First-principles data

Task: estimate the PBEsol result for V_Al⁰ in PtCuAl (space group P-3m1) (36-atom simulation cell, with respect to the elemental phases).
Answer: formation energy 2.33 eV